α-tin(II) oxide (P4/nmm) was studied in rev-vdW-DF2, where its relative total energy (Cmc21 phase taken as zero) equals -118.6 meV atom⁻¹.